Computed values

Task: estimate the RPBE//rev-vdW-DF2 result for O$_2$ dissociation (O$_2$* → 2 O*) on Rh(211) with 1.7 preadsorbed acac ligands per nm² (1.78 nm² cell, acac: acetylacetonate) (remark: not checked against measurements; an adsorbed state may be short-lived).
Answer: reaction energy (each species adsorbed separately) -2.36 eV

Q: What does RPBE//rev-vdW-DF2 give for H loss from surface-bound AlH$_2$(acac) on Mo(110), yielding AlH(acac)* and H* (acac: acetylacetonate) (remark: this method puts whole depositions too far uphill)?
A: The reaction energy (each species adsorbed separately) is -0.25 eV.

Q: What does rev-vdW-DF2 give for the reaction SiH2I2* → SiH2I* + I* on Si-terminated MnP-type RhSi(011) (axes b < a < c) precovered with 4.4 PF3 per nm² (simulation cell of 1.58 nm² in the surface plane) (remark: not checked against measurements)?
A: The reaction energy (each species adsorbed separately) is -0.33 eV.

Task: estimate the RPBE//r²SCAN+rVV10 result for the etch step (*Si)2(*SiH)SiH + F2(g) → (*Si)(*SiH)SiHF + *SiF (F2 breaking the Si-Si back bond; doped with As; As in place of a subsurface Si, two bonds from the site) on Si(100)-2×1 with the dangling bond of every dimer atom saturated by one H (periodic slab with a lateral area of 1.18 nm²) (remark: not checked against measurements; a state is metallic, and so sensitive to the k-mesh).
Answer: reaction energy (from the separated reactants to the product, at the best site found) -5.95 eV

Q: What does rev-vdW-DF2//r²SCAN+rVV10 give for the reaction Ga(C2H5)2* → GaC2H5* + H* + C2H4(g) (β-hydride elimination; the group's β H atom goes to a surface Al atom that is three or more bonds from its site) at two bonded surface atoms (Al-H and As-Ga(C2H5)2) on AlAs (110) surface, otherwise clean (1.36 nm² slab cell) (remark: not checked against measurements)?
A: The reaction energy (to the separated products) is 1.18 eV, the reaction energy (to the adsorbed products, before desorption) is 0.66 eV and the desorption energy of the gaseous product is 0.52 eV.

Task: estimate the HSE06-D3(BJ)//r²SCAN+rVV10 result for the etch step (*N)2(*NH)SiF + CHF3(g) → (*N)2SiF2 + *NH(CHF2) (CHF3 breaking the Si-N back bond (to *NH)) on amorphous Si$_3$N$_4$ with 4.3 × 10¹⁴ F/cm² and 4.3 × 10¹⁴ NH/cm² (at the Si atom initially bonded to one F (1.59 Å) and three N (1.69, 1.80, 1.84 Å), 1.69 Å bond cleaved, 1.16 nm² surface cell) (remark: not checked against measurements; one patch of a glass that a learned potential made; one site of one small amorphous model; other bonds change too; the surface is metastable, as it has a lower form).
Answer: reaction energy (from the separated reactants to the product, at the best site found) 1.64 eV

Q: What does RPBE//r²SCAN+rVV10 give for the etch step (*O)3Si(OH) + HF(g) → (*O)2SiF(OH) + *OH (HF breaking the Si-O back bond, with a neighbouring group of the surface as the proton's relay) on amorphous SiO$_2$ surface with 1.4 free OH/nm² (Si site with initial Si-O bond lengths of 1.62, 1.64, 1.64 and 1.66 Å, cleavage of the 1.64 Å bond, 1.45 nm² surface cell) (remark: not checked against measurements; one patch of a glass that a learned potential made; one site of one small amorphous model; other bonds change too; the surface is metastable, as it has a lower form)?
A: The reaction energy (from the separated reactants to the product) is -0.37 eV.

Task: estimate the RPBE//rev-vdW-DF2 result for the SiH$_3$SiH$_2$–H bond-breaking step Si$_2$H$_6$* → SiH$_3$SiH$_2$* + H* on Si-terminated Mo$_3$Si(110) with 3.7 N(CH$_3$)$_2$ nm⁻² preadsorbed (simulation cell of 1.35 nm² in the surface plane) (remark: not checked against measurements; the layer rearranges into a higher form than its reference, and a lower one may exist; an adsorbate has partly split; an adsorbed state may be short-lived; the search may have missed a lower arrangement of the layer).
Answer: reaction energy (each species adsorbed separately) -0.24 eV

Q: What does RPBE//rev-vdW-DF2 give for the reaction Ti(NH3)Cp2* → Ti(NH2)Cp2* + H* on N/Ti-terminated TiN(100) (remark: this method puts whole depositions too far uphill)?
A: The reaction energy (each species adsorbed separately) is -0.61 eV.

Q: What does optB88-vdW//rev-vdW-DF2 give for the reaction SiF2I* → SiF2* + I* on Mo/Si-terminated tetragonal MoSi2(110) (remark: not checked against measurements)?
A: The reaction energy (each species adsorbed separately) is 0.15 eV.

Q: What does RPBE//rev-vdW-DF2 give for the reaction Al(N(CH3)2)2(Me-amd)* → Al(N(CH3)2)2* + Me-amd* on Al/Cu-terminated θ-CuAl2(101) (Me-amd: N,N'-dimethylacetamidinate) (remark: this method puts whole depositions too far uphill)?
A: The reaction energy (each species adsorbed separately) is -0.02 eV.

Task: estimate the PBE0-D3(BJ) on r²SCAN+rVV10 geometries result for the reaction Zn-O + H2 → Zn-H + H-O of one molecule with one Zn-O bond in InGaZnO$_4$ with an amorphous structure (typical-bond average, N = 3) (remark: the same calculation in r2SCAN+rVV10 missed its lab check on reaction energies; a learned potential made the glass; the search is unsure in glasses with a metal; reducing the cations instead may be far more favourable).
Answer: reaction energy (from the free gas and the empty glass, negative if favourable) 1.17 eV

Task: estimate the RPBE//rev-vdW-DF2 result for the splitting of surface-bound SiH$_2$I$_2$ into surface-bound SiH$_2$I and I on the Co/Si-terminated (100) face of CoSi already carrying 3.4 CH$_2$CHCH$_2$ adsorbates per square nanometer (simulation cell of 1.17 nm² in the surface plane) (remark: not checked against measurements; the layer rearranges into a higher form than its reference, and a lower one may exist; it may split as it lands).
Answer: reaction energy (each species adsorbed separately) -0.75 eV

Q: What does r²SCAN+rVV10//rev-vdW-DF2 give for the reaction Al(Me-amd)I2* → AlI2* + Me-amd* on Al/Cu-terminated η2-CuAl(001) (axes b < c < a) (Me-amd: N,N'-dimethylacetamidinate) (remark: this method puts whole depositions too far uphill)?
A: The reaction energy (each species adsorbed separately) is 0.22 eV.

Task: estimate the rev-vdW-DF2 result for the elementary step c-(CH(O)CHCHCHCHCH)* → C$_6$H$_6$* + O* over Ir(100) (remark: not checked against measurements).
Answer: reaction energy (each species adsorbed separately) -1.15 eV

Task: estimate the rev-vdW-DF2 result for Ti(CH$_3$)Cl$_3$(a) + H(a) → TiCl$_3$(a) + CH$_4$(a) on Al$_3$Ti(110) (Al-terminated) (remark: this method puts whole depositions too far uphill).
Answer: reaction energy (each species adsorbed separately) -0.11 eV

Task: estimate the ωB97M-V//r²SCAN+rVV10 result for the reaction C2H5* + H* → C2H6(g) (recombinative desorption) at two top atoms that face each other across a trough (In-C2H5 and As-H) on InAs (110) surface, otherwise clean (1.57 nm² slab cell) (remark: not checked against measurements).
Answer: reaction energy (to the separated products) -0.78 eV, reaction energy (to the adsorbed products, before desorption) -1.10 eV and desorption energy of the gaseous product 0.32 eV

Q: What does r²SCAN+rVV10 give for the reaction SnH2* → SnH* + H* (decomposition of an adsorbed fragment; the group's H moves to a surface Si atom that is two bonds from its site) bridging the two atoms of one dimer (Si and Si) on otherwise adsorbate-free Si$_{0.5}$Ge$_{0.5}$(001) 2×1 surface, epitaxially strained to Si (−2.0%) (2.36 nm² slab cell) (remark: not checked against measurements; one random arrangement of the alloy)?
A: The reaction energy is -0.72 eV.

Task: estimate the RPBE//rev-vdW-DF2 result for the reaction iPr-dad* → CH3CH(CH2)NCHCHNCH(CH3)CH3* + H* on Al-terminated NiAl(100) (iPr-dad: 1,4-diisopropyl-1,4-diazabutadiene) (remark: not checked against measurements).
Answer: reaction energy (each species adsorbed separately) -0.53 eV

Q: What does RPBE//rev-vdW-DF2 give for the reaction IrF* → Ir* + F* on Si-terminated IrSi(011) (axes b < a < c) precovered with 5.1 F per nm² (simulation cell of 1.57 nm² in the surface plane) (remark: this method puts whole depositions too far uphill; the surface itself rearranges; the layer rearranges into a higher form than its reference, and a lower one may exist; an adsorbed state may be short-lived)?
A: The reaction energy (each species adsorbed separately) is 0.22 eV.

Q: What does rev-vdW-DF2 give for the reaction Al(N(CH3)2)(dmap)* → Al(N(CH3)2)* + dmap* on Al-terminated Ni2Al3(10-11) (dmap: 1-dimethylamino-2-propoxide) (remark: this method puts whole depositions too far uphill)?
A: The reaction energy (each species adsorbed separately) is 0.19 eV.

Q: What does RPBE//rev-vdW-DF2 give for the reaction Zr(N(CH3)2)2* → Zr(CH3NCH2)(N(CH3)2)* + H* on Al-terminated D023-ZrAl3(110) (remark: this method puts whole depositions too far uphill)?
A: The reaction energy (each species adsorbed separately) is 0.16 eV.

Task: estimate the RPBE//rev-vdW-DF2 result for H scission from adsorbed tmeda to give CH$_3$N(CH$_2$)CH$_2$CH$_2$N(CH$_3$)CH$_3$* and H* on Co/Si-terminated CoSi$_2$(110) (tmeda: tetramethylethylenediamine) (remark: not checked against measurements).
Answer: reaction energy (each species adsorbed separately) 0.26 eV

Q: What does PBE0-D3(BJ) on r²SCAN+rVV10 geometries give for the reaction Ge-Se + H2 → Ge-H + H-Se of one molecule with one Ge-Se bond in amorphous GeSe (at one 2.48 Å bond picked for a low transition state, with the attacked Ge bonded to 2 Se and 2 Ge, and the leaving Se to 2 Ge at an angle of 86° to the bond) (remark: the same calculation in r2SCAN+rVV10 missed its lab check on reaction energies; a learned potential made the glass; other bonds change too)?
A: The reaction energy (from the free gas and the empty glass, negative if favourable) is 0.28 eV.

Q: What does r²SCAN+rVV10 give for the etch step *OH + *OH → *O + H2O(g) (H2O forming from OH and a neighbouring OH; once the site has reacted with 2 HF) on clean m-ZrO$_2$ (001) surface (periodic slab with a lateral area of 1.07 nm²) (remark: not checked against measurements; other bonds change too; the initial surface may have a lower form; the surface is metastable, as it has a lower form)?
A: The reaction energy (to the separated products, at the best site found) is 2.01 eV.

Q: What does rev-vdW-DF2 give for the reaction RhCl2* → RhCl* + Cl* on Al/Rh-terminated RhAl(110) precovered with 4.9 I per nm² (1.01 nm² cell) (remark: this method puts whole depositions too far uphill)?
A: The reaction energy (each species adsorbed separately) is -0.45 eV.

Q: What does rev-vdW-DF2 give for HN(CH$_3$)$_2$ formation on Hf/N-terminated HfN(100) via Hf(N(CH$_3$)$_2$) + H → Hf + HN(CH$_3$)$_2$ (all species adsorbed) (remark: this method puts whole depositions too far uphill)?
A: The reaction energy (each species adsorbed separately) is 1.36 eV.

Q: What does rev-vdW-DF2 give for the reaction CH3Cl* → CH3* + Cl* on Al/Ru-terminated RuAl(110) (remark: not checked against measurements)?
A: The reaction energy (each species adsorbed separately) is -1.33 eV.

Task: estimate the RPBE//r²SCAN+rVV10 result for the reaction SbH2* → SbH* + H* (decomposition of an adsorbed fragment; the group's H moves to a surface Ge atom that is bonded to its site, and its Sb atom bonds to a surface Ge atom that is bonded to its site) at neighbouring atoms of two dimers in one row (Ge-SbH2 and Ge-H) on otherwise uncovered germanium (001) surface with 2×1 periodicity (2.56 nm² slab cell) (remark: not checked against measurements).
Answer: reaction energy (to the product, at the best site found) -0.09 eV

Task: estimate the rev-vdW-DF2 result for the reaction Si2H6* + Cl* → SiH3SiH2* + HCl* on Si-terminated PtSi(011) (axes b < a < c) precovered with 6.3 Cl per nm² (simulation cell of 1.58 nm² in the surface plane) (remark: not checked against measurements; the layer rearranges into a higher form than its reference, and a lower one may exist).
Answer: reaction energy (each species adsorbed separately) 0.20 eV

Task: estimate the r²SCAN+rVV10//rev-vdW-DF2 result for the decomposition of adsorbed CH$_3$CH$_2$CH$_2$C to adsorbed CH$_3$CH$_2$CHC and adsorbed H on silicon-terminated HfSi(210) (indexed with b < c < a) (remark: not checked against measurements).
Answer: reaction energy (each species adsorbed separately) 0.19 eV

Task: estimate the rev-vdW-DF2 result for Cl elimination from adsorbed SiClF$_2$ to adsorbed SiF$_2$ on Si-terminated ZrSi$_2$(021) (lattice axes c < a < b) (remark: not checked against measurements).
Answer: reaction energy (each species adsorbed separately) -0.57 eV